{"formula": "cleavage of the Si–O bond in the Ti silicate model cluster Si(OH)₃-OTi(OH)₃ by aqueous HF", "case": "3 further explicit waters, etchant at 1 mol/L, associative path", "xc": "ωB97M-V/C-PCM//B3LYP-D4", "remark": "this method missed its lab check; the metal has fewer neighbors than in many solids, so may react far more easily than its film; the metal may hold too few waters; forms with a further bridge, which can be much lower, were left out", "largest free energy barrier at 25 °C measured from the reactants or any preceding minimum [kJ mol⁻¹]": 54.1, "log10 of the Eyring rate constant per bond (s⁻¹) at 25 °C and 1 M etchant": 3.3}
{"formula": "the reaction CH3CO* + O* → CH2CO* + OH* on Mo(110)", "xc": "harmonic transition-state theory on r2SCAN+rVV10//rev-vdW-DF2", "remark": "the same calculation in rev-vdW-DF2 missed its lab check on barriers", "log10 of the forward rate constant in site⁻¹ s⁻¹ at 200 °C and unit coverages": -1.9, "log10 of the forward rate constant in site⁻¹ s⁻¹ at 300 °C and unit coverages": 0.5, "log10 of the forward rate constant in site⁻¹ s⁻¹ at 400 °C and unit coverages": 2.3, "log10(k_rev/s⁻¹) at 300 °C, per site at unit coverages": 8.8}
{"formula": "H + B(CH₃)₃ → H₂ + B(CH₂)(CH₃)₂ (abstraction, gas phase)", "xc": "r2SCAN-D4//ωB97X-D3(BJ)", "remark": "the same calculation in ωB97M-V missed its lab check on activation energies", "enthalpy of activation at 298 K (doublet pathway, from separated reactants) [kJ mol⁻¹]": -4.3}
{"formula": "ZnGaInO₄", "sg": "#10", "case": "S_O defect, with its cations ordered, on the O site with 1 Ga + 3 In neighbours at a mean 2.15 Å, net spin 1 μB at charge +1 and 0 μB at charge 0, in a metastable form at charge +1", "xc": "DD-r2SCAN + one-dimensional multiphonon theory with HSE06 coupling", "remark": "one charge is never the lowest (negative U); the carrier changes its orbital on the way; other routes probably dominate; such values missed their lab check badly, and real capture can be far faster", "electron capture cross section by direct multiphonon emission at 300 K for the defect in charge state +1 [cm²]": 3.4e-23}
{"formula": "BaF₂", "sg": "#225", "case": "(211) cleavage, fluorite-type structure, cut between atomic planes 1.26 Å apart, with Ba and F outermost on both sides", "xc": "DFT (r2SCAN)", "rigid decohesion energy at an opening of 1.05 Å [J/m^2]": 0.787, "rigid decohesion energy at an opening of 1.4 Å [J/m^2]": 1.053, "rigid decohesion energy at an opening of 1.9 Å [J/m^2]": 1.339, "rigid decohesion energy at an opening of 2.6 Å [J/m^2]": 1.590, "rigid decohesion energy at an opening of 3.6 Å [J/m^2]": 1.769, "decohesion energy for complete rigid separation [J/m^2]": 1.935}
{"formula": "vacuum-separated Hf₀.₅Zr₀.₅O₂ (111) slab containing 5 cation layers and constructed from the monoclinic structure (space group P21/c)", "case": "Hf and Zr in alternate planes, with 2 H2O taken up on each face per 49 Å² cell", "xc": "one-shot HSE06 on r2SCAN+rVV10 orbitals and geometries", "remark": "not checked against measurements", "energy above the monoclinic bulk (space group P21/c), with H₂O referenced to the free molecule at 0 K [meV per cation]": 111.1}
{"formula": "gas-phase reaction Hf(NMe2)2(OiPr)2 → Hf(NMe2)2(OiPr) + OiPr", "xc": "ωB97M(2)//PBE0-D3(BJ)", "remark": "not checked against measurements", "BDE_298 [kJ mol⁻¹]": 511.5}
{"formula": "HCl adsorbed on chlorinated α-Al2O3(0001), with 5.1 terminal Cl and 5.1 bridging OH per nm²", "case": "coverage 0.73 per nm², intact", "xc": "rev-vdW-DF2//r2SCAN+rVV10", "remark": "not checked against measurements", "adsorption energy E_ads (negative = exothermic) [eV]": -0.17}
{"formula": "the reaction SiH3N(C(CH3)(NCH3))(CH3)* → Me-amd* + SiH3* on Ru(0001)", "case": "Me-amd: N,N'-dimethylacetamidinate", "xc": "harmonic transition-state theory on rev-vdW-DF2", "remark": "this method missed its lab check on barriers; it probably has a faster way to split; only an estimate, as no saddle converged; a reactant or product has no intact minimum", "log10(k_rev/s⁻¹) at 300 °C, per site at unit coverages": 0.6}
{"formula": "SiO₂/Si(110) stack (structure 2)", "case": "Si atom (bonded to 4 O at 1.60 to 1.62 Å; 4.6 Å into the amorphous SiO2 from the interface) in a stack", "xc": "PBEsol ΔSCF on HSE06 geometries", "remark": "atoms' shifts narrowly missed their lab check; one small model of the interface; the frozen core made Si's shifts 12% too large in test molecules; includes this model's interface dipole", "ΔBE(Si 2p) vs. the mean in the Si interior [eV]": 3.72, "Si 2p XPS shift (initial-state part, referenced to the average peak position inside the Si) [eV]": 1.40, "final-state part of the Si 2p CLS (vs. Si interior mean) [eV]": 2.32}
{"formula": "single Cu atom adsorbed on the Ti(0001) surface at a biaxial tensile strain of 1.5%", "xc": "transition-state theory on RPBE with PBEsol's prefactor", "remark": "not checked against measurements; only a scale, as the barrier is under 3 kT", "hopping rate per path in the easiest direction at 25 °C [s⁻¹]": 6.2e+11, "hopping rate per path in the easiest direction at 100 °C [s⁻¹]": 7.9e+11, "hopping rate per path in the easiest direction at 250 °C [s⁻¹]": 1e+12, "hopping rate per path in the easiest direction at 400 °C [s⁻¹]": 1.2e+12}
{"formula": "gaseous Al(CH2Ph)Cl2", "case": "name: (benzyl)dichloroaluminium", "xc": "ωB97M-V without VV10//ωB97X-D3(BJ)", "total dipole moment [D]": 2.01}
{"formula": "lanthanum–thallium neutral-atom pair in isolation", "case": "lowest electronic state found, spin-unrestricted", "xc": "scalar-relativistic ωB97M-V", "remark": "unlike r2SCAN's", "number of excess majority-spin electrons at a distance of 1 Å": 2}
{"formula": "solid [Pb(acac)2] complex", "case": "molecular crystal, space group P21/c, 4 formula units per primitive cell", "xc": "rev-vdW-DF2", "remark": "this method missed its lab check on differences between like compounds", "change in zero-point vibrational energy (ZPVE) upon sublimation [kJ mol⁻¹]": -3.0}
{"formula": "amorphous phase of In-Ga-Zn-O with 2:1:2 cation stoichiometry", "case": "Zn atom (neighbours O at 1.97, 2.03, 2.03 and 2.09 Å; nearest metal In at 2.90 Å; 2.15 Å from the defect) at an O vacancy (charge +2; the missing O was bonded to 1 Ga and 3 Zn; nearest metals Ga at 2.1 Å, Zn at 2.2 Å, Zn at 2.3 Å, Zn at 2.7 Å and Zn at 3.2 Å)", "xc": "DFT (r2SCAN)", "remark": "such values missed their lab check; a learned potential made the glass; includes a lasting rearrangement of the glass", "⁶⁷Zn quadrupole coupling C_Q (eQV_zz/h) [MHz]": -17.6, "quadrupolar asymmetry": 0.81}
{"formula": "Al₂O₃/Si(001) stack", "case": "Al atom (bonded to 4 O at 1.71 to 1.93 Å; 2.0 Å into the amorphous Al2O3 from the interface) in a stack", "xc": "HSE06 ΔSCF", "remark": "atoms' shifts narrowly missed their lab check; one small model of the interface; the frozen core made Al's shifts 12% off in test molecules", "Al 2p core-electron binding energy shift (ΔCEBE), with the a-Al₂O₃ interior average set to zero [eV]": -0.44}
{"formula": "GeSi3", "sg": "P-4m2", "case": "Ni on Si's site, an ordered alloy, on the 1c site with 4 Si neighbours at a mean 2.36 Å, in the growth that favours it most, with chemical potentials relative to the elements of -1.05 eV for Ni and 0 eV for Si", "xc": "r2SCAN with HSE06 band edges", "remark": "the defect may not keep this charge in a larger cell; not checked against measurements", "defect formation energy at the valence band maximum (q = -2) [eV]": 4.53}
{"formula": "pre-reaction adduct in the vapor-phase ligand substitution In(CH₃)₃ + SiH₃N(CH₃)₂ → In(N(CH₃)₂)(CH₃)₂ + SiH₃CH₃", "case": "singlet", "xc": "PW6B95-D3(BJ)//ωB97X-D3(BJ)", "remark": "not checked against measurements", "H_rel (298 K, separated reactants as zero) [kJ mol⁻¹]": -54.4}
{"formula": "gas-phase dissociative electron attachment e⁻ + PH(iPr) → PH⁻ + iPr", "xc": "PBE0-D3(BJ)//ωB97X-D3(BJ)", "remark": "not checked against measurements", "minimum energy thermochemically required for the reaction at 0 K [eV]": 1.64}
{"formula": "first transition state in the aqueous cleavage of the Si-N bond of Si(NH2)3-NHSiH3 (a cluster model of silicon nitride) by water (helped by acetic acid)", "case": "3 further explicit waters, etchant at 1 mol/L, associative path; at this point: Si-O forms", "xc": "B3LYP-D4/C-PCM", "r(Si–N_leaving) [Å]": 1.713, "magnitude of the imaginary wavenumber [1/cm]": 102, "length of the forming Si–O bond [Å]": 2.410, "bond angle between the attacking and departing groups [degrees]": 86}
{"formula": "single Fe atom on free-standing monolayer 1H-WS₂ with a single W vacancy", "case": "where it lands, in a periodic sheet of 80 atoms", "xc": "HSE06+rVV10 on r2SCAN+rVV10 geometries", "HOMO level, with the atom-side vacuum level as zero [eV]": -6.18, "ε_LUMO relative to E_vac on the atom's side [eV]": -4.91}
{"formula": "wurtzite InN", "sg": "#186", "case": "Ta_In defect", "xc": "hybrid DFT (HSE06)", "nearest-neighbour Ta–N distance, charge state +2 [Å]": 1.96, "displacement of Ta from the lattice site in charge state +2 [Å]": 0.01}
{"formula": "amorphous phase of In-Ga-Zn-O with 3:1:1 cation stoichiometry", "case": "O atom (bonded to 3 In; to 4 In without the defect; 3.96 Å from the defect) at interstitial H (charge -1; as a hydroxyl; nearest metals Ga at 2.3 Å, In at 2.5 Å, In at 2.5 Å, In at 2.8 Å and Ga at 2.9 Å)", "xc": "HSE06 on r2SCAN geometries", "remark": "such values missed their lab check; a learned potential made the glass; it may ionize in a larger cell; metals trap two of the electrons, and in HSE06 such forms are almost never as stable as charge +1; includes a lasting rearrangement of the glass", "oxygen-17 quadrupolar coupling C_Q [MHz]": 4.08}
{"formula": "the reaction SiI2N(C(CH3)(NCH3))(CH3)* → SiIN(C(CH3)(NCH3))(CH3)* + I* on Ru/Si-terminated CsCl-type RuSi(110)", "xc": "rev-vdW-DF2", "remark": "the saddle has no imaginary mode on a rigid slab", "Si-I separation at the saddle point for the dissociating bond [Å]": 3.50, "q_ads(TS), net Bader charge [e]": -0.36, "zero-point vibrational energy correction to the forward reaction barrier [eV]": -0.01}
{"formula": "InSb", "sg": "#216", "case": "Sc_In at the (111) intrinsic stacking fault, charge 0", "xc": "PBEsol on rescaled r2SCAN geometries (VASP)", "remark": "not checked against measurements", "segregation energy at the site closest to the fault plane (negative = bound) [eV]": -0.080}
{"formula": "fcc Ir", "sg": "#225", "case": "vacancy-assisted diffusion of substitutional rhenium on iridium sites, path: the lowest for long-range travel", "xc": "DFT (PBEsol)", "remark": "a rival form or path lies close; this method missed its lab check", "ΔVm (> 0 if the migration barrier rises under compression) [Å³]": 3.5, "strain derivative of the migration barrier for biaxial strain in the (111) plane (tensile positive), minimum over orientations [meV/%]": -149, "strain derivative of the migration barrier for biaxial strain in the (111) plane (tensile positive), maximum over orientations [meV/%]": -102, "lowest (signed) strain coefficient of the migration energy among orientations, under uniaxial tension along [100] [meV/%]": -183, "maximum strain derivative of the migration barrier over orientations, uniaxial stress along [100] (tensile strain positive) [meV/%]": 37}
{"formula": "zinc blende Si₀.₅Ge₀.₅", "case": "(V_Si–Sn_Ge) defect complex, an ordered alloy, charge -2, atom: Ge with 3 Si at 2.40 to 2.44 Å and 1 Sn at 2.93 Å, 2.2 Å from the defect", "xc": "HSE06 ΔSCF on r2SCAN geometries", "remark": "such values missed their lab check; one k-point can split like atoms by about 0.3 eV", "EB(Ge 2p) − EB(Ge 2p, perfect crystal) [eV]": -1.11}
{"formula": "adsorbed Ta6 cluster on the basal plane of monolayer 1T-HfS₂", "case": "lowest form found, unreacted with the surface", "xc": "rev-vdW-DF2", "remark": "the same calculation in r2SCAN+rVV10 missed its lab check; a much lower form may have been missed; rests on an intact structure that is metastable against reacting with the surface", "ΔE of fission into supported clusters of size 3 and 3 [eV]": 4.26}
{"formula": "HCO* dissociation to CH* + O* on Si-terminated IrSi(011) (cell axes ordered b < a < c)", "xc": "harmonic transition-state theory on optB88-vdW//rev-vdW-DF2", "remark": "the same calculation in rev-vdW-DF2 missed its lab check on barriers", "log10 of the forward rate constant in s⁻¹ at 200 °C": 1.4, "log10 of the forward rate constant in s⁻¹ at 300 °C": 3.5, "log10 of the forward rate constant in s⁻¹ at 400 °C": 4.9, "log10(k_rev/s⁻¹) at 300 °C, per site at unit coverages": 11.6}
{"formula": "Ga₂O₃ (amorphous)", "case": "Ga atom (bonded to 4 O and 1 H; to 4 O without the defect; 1.66 Å from the defect) at an O vacancy holding one H (charge -1; as H on metal; the missing O was bonded to 3 Ga; nearest metals Ga at 1.7 Å, Ga at 1.8 Å, Ga at 2.5 Å, Ga at 3.0 Å and Ga at 3.7 Å)", "xc": "LAK on r2SCAN geometries", "remark": "such values missed their lab check; a learned potential made the glass; metals trap two of the electrons, and in HSE06 such forms are almost never as stable as charge +1", "⁷¹Ga QCC (C_Q) [MHz]": 22.0}
{"formula": "amorphous In-Ga-Zn oxide (In:Ga:Zn = 1:3:6)", "case": "O atom (bonded to 4 Zn; 2.71 Å from the defect) at an O vacancy holding one H (charge -1; as H on metal; the missing O was bonded to 2 Ga and 2 Zn; nearest metals Ga at 1.8 Å, Ga at 2.2 Å, Zn at 2.4 Å, Zn at 2.6 Å and Zn at 2.9 Å)", "xc": "DFT (r2SCAN)", "remark": "such values missed their lab check; a learned potential made the glass; metals trap two of the electrons, and in HSE06 such forms are almost never as stable as charge +1", "oxygen-17 quadrupolar coupling C_Q [MHz]": -2.67, "quadrupolar asymmetry": 0.66}
{"formula": "Heusler AlHfNi₂", "sg": "#225", "xc": "r2SCAN + Boltzmann transport", "remark": "this method missed its lab check; the mean free path is too short for Boltzmann transport to be reliable", "λ_mfp at 295 K, from ρλ/ρe-ph [nm]": 2.46, "current-weighted average mean free path of electrons at 295 K [nm]": 2.92}